First-principles data

According to DFT-PBEsol, AgAu5Sn4Sb4 (P-1, No. 2) has an energy of formation of -0.11 eV/atom.
At the OFR2 level, ScZrP2 (P4/mmm, No. 123) (remark: doubtful: it includes the strain energy of another functional's geometry) shows an energy of formation of -1.55 eV/atom.
At the PET-OMAD-S (machine-learned potential) level, ZrMoN (P4/nmm, No. 129) shows an energy of formation of -1.29 eV/atom.
According to BEEF-vdW, BaSr4Ca (P4/mmm, No. 123) (remark: doubtful: it includes the strain energy of another functional's geometry) has an energy of formation of 0.01 eV/atom.
At the DFT (r2SCAN) level, Ag2Sb2Se5S (Cm) shows an energy of formation of -0.15 eV/atom.
According to SOGGA, MgY8S4 (I4/m, No. 87) (remark: doubtful: it includes the strain energy of another functional's geometry) has an energy of formation of -1.29 eV/atom.
According to hybrid DFT (HSE06), CsVSe3 (C2221, No. 20) (remark: doubtful: it includes the strain energy of another functional's geometry) has an energy of formation of -0.94 eV/atom.
According to r²SCAN+D3(BJ)-ATM, a sheet of Na2ZrCl6 (R-3) (1 layer) has an energy of formation of -2.13 eV/atom.
According to DFT (r2SCAN), MgTi2CuZn2CdSi2 (Amm2, No. 38) has an energy of formation of -0.23 eV/atom.
At the hybrid DFT (HSE06) level, Ta4CoRu7Al4 (P-43m) (remark: doubtful: it includes the strain energy of another functional's geometry) shows an energy of formation of -0.95 eV/atom.
According to DFT (r2SCAN), V3Nb2Cr2 (C2/m, No. 12) has an energy of formation of 0.13 eV/atom.
According to DFT (r2SCAN), Ag12InSn2 (I4/m, No. 87) has an energy of formation of 0.00 eV/atom.
At the vdW-DF3-opt1 level, Cu8Al3 (C2/m, No. 12) (remark: doubtful: it includes the strain energy of another functional's geometry) shows an energy of formation of -0.20 eV/atom.
At the hybrid DFT (HSE06) level, CGSe (I-42m, No. 121) shows an energy of formation of -0.52 eV/atom. As measured, CuGaSe2 (I-42d) has a formation enthalpy of -316.6 kJ/mol.
At the optB88-vdW level, TaNb2Se6H3 (Cm) shows an energy of formation of -0.79 eV/atom.
According to DFT-PBEsol, YGaF6 (Fm-3m, No. 225) has an energy of formation of -3.38 eV/atom.